Calculated properties

Q: What does PET-MAD-S 1.6 (machine-learned potential) give for SnSi3Ge3C (Cm) (remark: doubtful: the cell and its end members may not have kept one structure)?
A: The energy of mixing from SnSi3Ge4 and SnSi3C4 in the Cm structure is 135.7 meV/atom.